Calculated properties

Formula & Symmetry & Case & Functional & Remark & Result \\
\hline
a-Al2O3 (7.2 OH/nm²) & - & tetrakis(dimethylamido)hafnium adsorbed on a full inhibitor layer of (dimethylamino)trimethylsilane (bound by SiMe3(NMe2) + H* → SiC3H9* + C2H7N; 2.7 per nm²), less one molecule per cell,, at a gas pressure of 10 Pa, in a 1.11 nm² simulation cell & transition-state theory on optB88-vdW//r²SCAN+rVV10 & not checked against measurements; one patch of a glass that a learned potential made; the slab has a lower form; with estimated vibrations & log10(equilibrium coverage) of the molecularly adsorbed species at 250 °C, as a fraction of sites and with reactions neglected -2.8 \\
pristine Mo(110) & - & reaction MoO2Cl2 → MoOCl2* + O* at a full inhibitor layer of butanal (bound by butanal → C4H7O* + ½ H2; 5.9 per nm²), less one molecule per cell,, slab cell with a surface area of 1.54 nm² & optB88-vdW//r²SCAN+rVV10 & not checked against measurements; the inhibitors move aside, over an unknown barrier & reaction energy to the adsorbed products, relative to the separated reactants -3.04 eV \\
hafnium orthosilicate & #141 & vacancy–H complex (V_O–H_i), charge 0, spin 1/2, about Cs symmetry, nucleus: Hf with 7 O at 2.12 to 2.25 Å, with the most spin & r²SCAN on HSE06 geometries & this charge is never the stable one & Voronoi spin population of the atom 0.301 electrons \\
monoclinic gallium(III) oxide & - & interstitial C, charge +2, C1 symmetry, local vibrational mode: the 2nd highest of 3, mainly a stretch of O-C & r²SCAN & its lab check passed, but had no case like this & ¹²C→¹³C isotope shift of the harmonic frequency for the defect's C atom -34.5 cm^-1; ¹⁶O → ¹⁸O isotope shift of the harmonic frequency for an O atom 1.31 Å from the defect C atom -20.9 cm^-1 \\
reaction ReF3(g) + e⁻ → ReF2⁻(g) + F(g) & - & - & PBE0-D3(BJ)//ωB97X-D3(BJ) & not checked against measurements & thermochemical threshold Eth(0 K) 2.81 eV \\
Lu5Si3 & #193 & r2SCAN-optimized geometry & LAK & - & mean Fermi velocity vF 3.30 ×10⁵ m/s \\
hcp Ru(0001) / Al2Mo-terminated R-3c Al5Mo(0001) junction & - & lowest layer listed first, 3 and 1 surface cells matched, strain within 2.3%, close-packed rows parallel & RPBE & the same calculation in r2SCAN missed its lab check; an idealized interface & work of adhesion of Al5Mo on Ru 4.07 J/m^2 \\
InGaZnO4 (amorphous) & - & O atom (bonded to 1 In, 2 Ga and 1 Zn; 2.71 Å from the defect) at an O vacancy (charge 0; the missing O was bonded to 3 In and 1 Ga; nearest metals Ga at 1.8 Å, In at 2.0 Å, In at 2.3 Å, In at 2.6 Å and Ga at 3.6 Å) & HSE06 on r²SCAN geometries & such values missed their lab check; a learned potential made the glass; it may ionize in a larger cell & ¹⁷O quadrupolar coupling constant C_Q -2.03 MHz \\